Calculated properties

* orthorhombic intermetallic ThMnNi₄ in Cmmm: r²SCAN formation energy -0.4 eV/atom
* rhombohedral indium tin antimonide InSn₄Sb in R3m, no spin: r²SCAN volume 35 Å³/atom
* trigonal hafnium lead carbide Hf₃Pb₂C₂ in P-3m1: r²SCAN mean surface energy of the equilibrium shape 0.32 J/m², share of the equilibrium shape on its main form of face 82 %, flatness of the equilibrium shape 9.89, elongation of the equilibrium shape 1, sphericity of the equilibrium shape 0.43
* tetragonal zirconium iron phosphide ZrFe₄P₂ in P4₂/mnm: r²SCAN magnetic moment 1.3 μB/atom
* tetragonal TiSiP in P4/nmm: r²SCAN magnetic moment 0.0 μB/atom
* rhombohedral Na₂Ba₃HgPo₂Te₂ in R-3m: HSE06 calculated band gap 1.6 eV
* orthorhombic beryllium tin nitride BeSnN₂ in Pna2₁: HSE06 calculated least direct gap 2.57 eV, calculated band gap with spin-orbit coupling 2.57 eV
* Li5NiCu2Sn3 in I-4m2, (103) surface: RPBE (remark: on the second side of (103), nearest to Ni) barrier to splitting gaseous H2 in RPBE 0.16 eV
* monoclinic Ir₃OsSb₃Te₂S₃ in P2₁: HSE06 calculated band gap 1.4 eV
* cubic barium tantalum oxide Ba₁₃Ta₁₆O₄₈ in Fm-3m, (110) surface: r²SCAN surface energy 1.6 J/m2
* Rb5Ti8O18 in Pm: r²SCAN calculated band gap 0.0 eV
* LiCuTe in F-43m: r2SCAN+rVV10 binding energy of a hydrogen-like donor 18.3 meV, orbital radius of a hydrogen-like donor 34.3 Å, static permittivity that screens a point charge 11.5
* triclinic gadolinium hafnium niobium oxide GdHf₆NbO₁₆ in P1: r²SCAN bulk modulus 169 GPa
* monoclinic Tl₂BaSiS₄ in P2₁/c: r2SCAN+rVV10 volume 27 Å³/atom
* rhombohedral calcium lead nitride CaPbN₂ in R-3m: r2SCAN+rVV10 volume 14 Å³/atom
* Rb3LaIrO6 in P63/mmc: r²SCAN calculated band gap 0.9 eV
* triclinic zinc aluminum oxide Zn₇Al₂₂O₄₀ in P1: r²SCAN volume 9 Å³/atom
* hexagonal platinum tin germanide Pt₂SnGe₂ in P6₃/mmc, (0001) surface, sites: 2: the study of adsorption in the RPA (on RPBE's orbitals and structures) energy of CO on one atom less that at its best other site, in the RPA 0.06 eV
* monoclinic ruthenium aluminum arsenide Ru₂AlAs in P2₁, (102) surface: r²SCAN surface energy 1.8 J/m2
* triclinic ZnIn₆Al₂SnN₁₀ in P1: r²SCAN volume 14 Å³/atom
* tetragonal intermetallic FePt₂Cd in I4/mmm: r²SCAN bulk modulus 188 GPa
* cubic intermetallic Co₂WGa in Fm-3m: r²SCAN shear modulus 101 GPa, Young's modulus 264 GPa
* tetragonal SrLa₂Co₂ThO₈ in P4/mmm: HSE06 calculated least direct gap 3.17 eV, density 7.04 g/cm³, energy above competing phases 39 meV/atom
* monoclinic lead nickel vanadium oxide PbNiV₂O₈ in C2/m: r2SCAN+U volume 13 Å³/atom
* monoclinic nickel ruthenium phosphide NiRuP₆ in C2/m, (11-1) surface, no spin: r²SCAN surface energy 1.3 J/m2
* trigonal lithium magnesium aluminum oxide LiMgAlO₃ in P3₁12: a fit to the RPA's screening (on r2SCAN's bands) inverse range of the screening 1.48 Å⁻¹
* hexagonal titanium beryllium silicide TiBeSi in P6₃/mmc, (10-14) surface, slab: large: RPBE adsorption energy of Cl by RPBE -2.07 eV, adsorption energy of OH by RPBE -1.83 eV, adsorption energy of Cl less that of OH by RPBE -0.24 eV
* orthorhombic W₃TeSe₅ in Cmc2₁: r2SCAN+rVV10 formation energy -0.5 eV/atom
* monoclinic Mg₈Mo₁₆O₃₁F in Cm: r2SCAN+U magnetic moment 0.1 μB/atom
* hexagonal intermetallic LaGd in P6₃/mmc, (10-12) surface: r²SCAN surface energy 0.8 J/m2
* orthorhombic strontium tungsten oxide Sr₅W₃O₁₄ in Aea2: r²SCAN density 6.39 g/cm³, energy above competing phases 65 meV/atom, cohesive energy 6.18 eV/atom
* triclinic Li₅W₃O₁₁(OH) in P-1: r²SCAN volume 13 Å³/atom